First-principles data

Task: estimate the DFT-HSE06 result for Cl_O in low-density a-InGaZnO4 (4.75 g/cm³) (at an O site originally bonded to Zn at 1.95 Å, Zn at 2.00 Å, Zn at 2.05 Å, In at 2.06 Å, Fermi level at the conduction band minimum, against ½Cl2 and ½O2) (remark: a learned potential made the glass; not checked against measurements; one site in one model; includes a lasting rearrangement of the glass).
Answer: formation energy of the defect in the +1 charge state 1.21 eV

Task: estimate the optB88-vdW//rev-vdW-DF2 result for CH2C(ads) → CHC(ads) + H(ads) on RuAl(110) with mixed Al/Ru termination (remark: the same calculation in rev-vdW-DF2 missed its lab check).
Answer: activation barrier relative to the adsorbed reactant 0.80 eV

Task: estimate the r2SCAN+rVV10//rev-vdW-DF2 result for the reaction Ni(CH3CH(CH2)CH3)Cl* → Ni(CH3C(CH2)CH3)Cl* + H* on Al-terminated NiAl(100) (remark: the same calculation in rev-vdW-DF2 missed its lab check; the barrier may be too low, as DFT didn't follow the whole path).
Answer: activation barrier relative to the adsorbed reactant 0.24 eV

Task: estimate the HSE06 on r2SCAN geometries result for a Zn atom (bonded to 4 O; 2.67 Å from the defect) at an O vacancy (charge +2; the missing O was bonded to 1 Ga and 3 Zn; nearest metals Ga at 2.0 Å, Zn at 2.1 Å, Zn at 2.7 Å, Zn at 2.8 Å and Ga at 3.4 Å) in amorphous In-Ga-Zn oxide (In:Ga:Zn = 1:3:6) (remark: such values missed their lab check; a learned potential made the glass).
Answer: ⁶⁷Zn C_Q 32.6 MHz

Q: What does DFT-r2SCAN give for an O atom (bonded to 4 In; 2.59 Å from the defect) at an O vacancy (charge +2; the missing O was bonded to 3 In and 2 Zn; nearest metals In at 2.3 Å, Zn at 2.5 Å, In at 2.5 Å, Zn at 2.5 Å and In at 2.6 Å) in amorphous multicomponent oxide with In, Ga and Zn cations in a mole ratio of 4:1:1 (remark: not checked against measurements; a learned potential made the glass; includes a lasting rearrangement of the glass; without the cell's charged background, about 0.2 eV higher per unit of positive charge; with the core hole its sign may differ)?
A: The initial-state O 1s binding energy relative to the average for oxygen in the defect-free film is 0.50 eV and the defect-induced initial-state shift in the O 1s binding energy of the same atom is 0.15 eV.

Q: What does rev-vdW-DF2 give for the band of the rock of CH2 bonded to C and two Ru (the 3rd highest in wavenumber of 3 such; one mode per cell) at the reacting site after the step Et* → CH2=CH2* + H* (earlier: Et is adsorbed alone) on clean Ru(0001) surface (1.0 nm² cell) (remark: not checked against measurements; the product may have lower forms)?
A: The out-of-plane IR intensity per cell is 2.0 km/mol.

Task: estimate the DFT-r2SCAN result for Mn substituting for Ti in titanium carbosilicide [P63/mmc, no. 194] (the lowest of the inequivalent sites).
Answer: partial charge on manganese from Bader analysis 0.90 e, magnetic moment on the Mn atom 2.74 Bohr magnetons, Ω_rel -3.6 Å³, nearest Mn–C separation 2.05 Å and nearest Mn–Si separation 2.62 Å

Q: What does DFT-r2SCAN give for Si diffusion along the Σ3 (111)[1-10] symmetric tilt grain boundary in fcc Rh (remark: this method missed its lab check)?
A: The substitutional Si energy relative to the most stable Si site there is 0.00 eV and the ΔE(Si_Rh–V_Rh) vs. the lowest-energy Si configuration there is 1.54 eV.

Task: estimate the ωB97M-V//ωB97X-D3(BJ) result for gaseous CoCp(C2Me2) (name: (2-butyne)(cyclopentadienyl)cobalt) (remark: not checked against measurements; a ground state's spin is unsure; spin-contaminated).
Answer: vertical ionization potential 7.24 eV

Task: estimate the DFT-HSE06 result for Ca on In's site in bixbyite In2O3 [Ia-3] (on the In site with 6 O neighbours at a mean 2.18 Å, net spin 1 μB at charge 0 and 0 μB at charge -1) (remark: the same atoms are lower as another defect; from an extrapolated curve; such values missed their lab check).
Answer: lattice relaxation energy in charge state 0, starting from the relaxed structure of charge state -1 0.87 eV and mean number of phonons emitted (Huang–Rhys factor) on relaxing in charge state 0 from the charge -1 geometry 31

Task: estimate the LAK on r2SCAN geometries result for an O atom (bonded to 1 In and 2 Zn; 3.43 Å from the defect) at interstitial H (charge -1; as a hydroxyl; nearest metals Zn at 2.5 Å, Zn at 2.7 Å, In at 2.7 Å, In at 3.0 Å and In at 3.0 Å) in amorphous In-Zn oxide (In:Zn = 2:1) (remark: such values missed their lab check; a learned potential made the glass; the structure isn't a minimum in HSE06; it may ionize in a larger cell; metals trap two of the electrons, and in HSE06 such forms are almost never as stable as charge +1; includes a lasting rearrangement of the glass).
Answer: NQCC C_Q for ¹⁷O -1.68 MHz

Task: estimate the DFT-HSE06 result for Sn substituting for Al in Al8SbAs7 [F-43m, no. 216] (an ordered alloy, on the 16e site with 4 As neighbours at a mean 2.48 Å) (remark: a further charge may be stable; this method missed its lab check).
Answer: q_max (stable charge states) 1 e and lowest stable defect charge state 0.00 e

Q: What does DFT-r2SCAN give for tantalum trialuminide [I4/mmm, no. 139] (D022 structure, under a constant hydrostatic pressure of 4 GPa, in tension along [001], other stresses relaxed, stress and strain counted from the hydrostatic state)?
A: The enthalpy per atom at 15% tensile strain relative to zero strain is 257.5 meV/atom.

Task: estimate the rev-vdW-DF2//r2SCAN+rVV10 result for the reaction 1/2 N2(g) → N(surface) on N adsorbed on clean Si(100)-p(2×2) with tilted dimers, 6.8 atoms/nm² (1.18 nm² cell) (remark: r2SCAN+rVV10 missed its lab check on metals; a rebuilt layer, which a real surface needn't reach).
Answer: mean reaction energy between zero coverage and this coverage -1.22 eV and ΔE_r averaged over the coverage interval starting at 3.4 nm⁻² and ending at this coverage -1.14 eV

Task: estimate the ωB97X-D3(BJ) result for the gas-phase addition Mo((CH3)3CN)2(N(CH3)2)2 + CH3OH → Mo((CH3)3CNH)((CH3)3CN)(N(CH3)2)2(CH3O).
Answer: H–O distance in the product (broken bond) 2.24 Å, H-O Mayer BO (cleaved bond, product) 0.00, length of the newly formed Mo–O bond in the product 2.02 Å, product Mayer bond order for the newly created Mo–O bond 0.72, length of the newly formed H–N bond in the product 1.01 Å and product Mayer bond order for the newly created H–N bond 0.94

Task: estimate the DFT-r2SCAN result for an O atom (bonded to 1 Ga and 2 Zn at 1.80 to 1.91 Å) in amorphous Ga-Zn-O with Ga:Zn = 1:5 (defect-free, quenched sample 3) (remark: such values missed their lab check; a learned potential made the glass; the sign means little, as η is near 1).
Answer: NQCC C_Q for ¹⁷O -4.44 MHz and η (EFG) 0.92

Task: estimate the rev-vdW-DF2 result for the dissociation of adsorbed AlH(N(CH3)3) into adsorbed AlH and adsorbed N(CH3)3 on Al-terminated Ni2Al3(10-11).
Answer: Al-N bond length in the transition state (breaking bond) 3.19 Å, abs(ν_imag) at the TS, rigid slab 35 cm⁻¹, net Bader charge on the adsorbate in the activated complex -0.45 e and zero-point energy correction to the forward activation energy -0.08 eV

Q: What does LAK with a full core hole on r2SCAN geometries give for an O atom (neighbours Zn at 2.00 Å (which has 4 O), In at 2.08 Å (5 O), In at 2.23 Å (6 O), In at 2.27 Å (6 O)) in amorphous In-Ga-Zn oxide (In:Ga:Zn = 3:2:1) (defect-free, quenched sample 7, 1 eV broadening, energy scale calibrated to ZnO's measured peak) (remark: not checked against measurements; a learned potential made the glass)?
A: The O K-edge σ_abs at peak 1 of 4 is 1.33 Mb, the X-ray absorption cross-section σ at the 2nd of 4 O K-edge peaks is 0.65 Mb, the photoabsorption cross-section σ at the 3rd of 4 O K-edge peaks is 0.60 Mb and the photoabsorption cross-section σ at O K-edge peak 4 of 4 is 0.45 Mb.

Q: What does LC-ωPBE-D3(BJ)/SMD//B3LYP-D4 give for aq. HO2⁻ oxidation of Si(GeH3)(OH)2-GeH3 (Si-Ge bond, cluster model for SiGe) (no further explicit waters, etchant at 1 mol/L, multistep oxidation) (remark: this method missed its lab check; the change with temperature is unreliable; with so few waters the barrier may be far off; ωB97M-V's barriers for Ge and SiGe are far above those from measured etch rates)?
A: The log10 of the pseudo-first-order Eyring rate constant per bond in s⁻¹ at 80 °C and 1 mol/L etchant is 7.5.

Task: estimate the DFT-r2SCAN result for Re in an interstitial position in Ta4N5 [I4/m, no. 87] (remark: not checked against measurements).
Answer: solution energy of Re relative to bulk Re 3.78 eV

Task: estimate the r2SCAN on HSE06 geometries result for the complex formed by a substitutional S impurity and O in an interstitial position in germanium (at the measured lattice, charge +1, spin 1/2, about C1 symmetry, nucleus: Ge with 4 Ge at 2.43 to 2.45 Å, 2.43 Å from the atom with the most spin).
Answer: spin-up minus spin-down electron count in the atom's Voronoi cell 0.035 electrons

Q: What does B3LYP-D4/C-PCM give for the first intermediate in the aqueous cleavage of the Si-O bond of SiF3-OSn(OH)3 (a cluster model of a silicate of Sn) by water (helped by H3PO4) (3 further explicit waters, etchant at 1 mol/L, associative path; at this point: adduct)?
A: The d(Si–O) for the bond to the leaving group is 1.604 Å.

Task: estimate the optB88-vdW//rev-vdW-DF2 result for the dissociation of adsorbed HCOOH into adsorbed COOH and H on (CH3)3CN-precovered Mo(321) (3.0 (CH3)3CN per nm²) (1.67 nm² cell) (remark: the same calculation in rev-vdW-DF2 missed its lab check on clean surfaces' barriers; the layer has a lower arrangement that the search missed; counts from the reactant's rearranged layer; the search may have missed a lower arrangement of the layer; any barrier to entering the layer is left out).
Answer: TS energy vs. gas-phase reactant -1.20 eV

Q: What does rev-vdW-DF2 give for a 3-atom Mo cluster on the bare m-WO3(001) surface (lowest form found, unreacted with the surface) (remark: the same calculation in r2SCAN+rVV10 missed its lab check; may include a change of the surface itself; an atom lies within the surface; rests on an intact structure that is metastable against reacting with the surface; a cluster reacted with the surface in this method)?
A: The per-atom energy with the bulk metal as zero is 1.70 eV and the binding energy per atom relative to free atoms (positive = bound) is 5.06 eV.

Q: What does PBEsol (partly with r2SCAN force constants) + T-matrix and Boltzmann transport give for Fe substituting for Sn in rutile tin(IV) oxide (charge -1, 5 unpaired electrons, no free-carrier scattering, 1e20 defects/cm³) (remark: the same calculation in r2SCAN missed its lab check on dopants that give free carriers; leaves out scattering by the defect's spin or reorientation)?
A: The avg. phonon-defect scattering rate (ΔM only, f = 1.5 THz) is 0.25 ns⁻¹, the avg. phonon-defect scattering rate (ΔM only, f = 2 THz) is 0.89 ns⁻¹, the avg. phonon-defect scattering rate (ΔM only, f = 3 THz) is 6.9 ns⁻¹, the avg. phonon-defect scattering rate (ΔM only, f = 4 THz) is 27 ns⁻¹, the avg. phonon-defect scattering rate (ΔM only, f = 6 THz) is 30 ns⁻¹ and the avg. phonon-defect scattering rate (ΔM only, f = 8 THz) is 55 ns⁻¹.

Task: estimate the optB86b-vdW on r2SCAN geometries result for K substituting for Nb in niobium disilicide [P6222, no. 180] (remark: not checked against measurements).
Answer: defect formation energy of dissolved K, chemical potentials fixed by bulk K and bulk Nb 6.57 eV

Q: What does r2SCAN+rVV10 give for the band of the skeletal bend at C bonded to three C and Ru (mixed with the Ru-C stretch of CH bonded to two C and Ru; the 4th highest in wavenumber of 4 such; one mode per cell) at the reacting site after the step Ru(EtCp)2 → C14H17Ru* + H* (Ru(EtCp)2 dissociates at a C-H bond of an ethyl's CH3) on iridium(111) carrying a quarter monolayer of oxygen in fcc hollows, (2×2) (1.0 nm² cell) (remark: not checked against measurements; the product may have lower forms)?
A: The out-of-plane IR intensity per cell is 0.2 km/mol.

Q: What does PW6B95-D3(BJ)//ωB97X-D3(BJ) give for the gas-phase oxidative addition Pt(CH3)2(cod) + GeH4 → PtH(GeH3)(CH3)2(cod) (cod: 1,5-cyclooctadiene) (remark: the same calculation in ωB97M-V missed its lab check on activation energies)?
A: The H(TS) − H(separated reactants) at 298 K on the singlet (S = 0) surface is 62.0 kJ/mol.

Q: What does RPBE + a Boltzmann size-effect model give for TiRuP [P-62m, no. 189] ((0001) top surface, current along [11-20], single crystal with fully diffuse surfaces) (remark: not checked against measurements; its bulk resistivity comes from a calculation that missed its lab check; the phonons aren't converged; the lattice has imaginary phonons at 295 K in one or more functionals; the mean free path is too short for Boltzmann transport to be reliable)?
A: The 295 K resistivity of a square nanowire, 5 nm × 5 nm cross-section is 863 μΩ·cm, the 295 K resistivity of a square nanowire, 10 nm × 10 nm cross-section is 830 μΩ·cm and the 295 K resistivity of a square nanowire, 20 nm × 20 nm cross-section is 815 μΩ·cm.

Q: What does DFT-PBEsol give for interstitial F at the Σ5 (310)[001] symmetric tilt grain boundary in L12 Al3Sc (one solute atom per 1.06 nm²) (remark: not checked against measurements; on the faces it's nearly two separate defects)?
A: The solute-induced change in the work of separation per solute atom in the Rice-Wang model, lowest-energy site on either fracture surface (negative = embrittling) is -1.90 eV.

Q: What does RPBE give for a single Au adatom at a close-packed step on Au(100) (remark: the same calculation in r2SCAN+rVV10 missed its lab check on metal adatoms)?
A: The E_ad at the lower side of the step edge (isolated-atom reference, negative = stable) is -2.337 eV.

Task: estimate the LAK on r2SCAN geometries result for P4̅m2 InAlP2 with Te at 1.4×10²¹ cm⁻³ on 6.25% of P sites (ordered alloy, periodic array of neutral dopants, at the undoped r2SCAN lattice, no spin-orbit coupling) (remark: not checked against measurements).
Answer: change in VBM energy due to doping, with the host atom cores as reference -0.063 eV, fraction of spectral weight preserved at the valence band edge 99 %, percentage contribution of tellurium to the valence band maximum (VBM) 7.0 %, dopant-induced CB edge shift (host-core reference) -0.127 eV, fraction of spectral weight preserved at the conduction band edge 89 % and fraction of the conduction band edge state on tellurium 2.7 %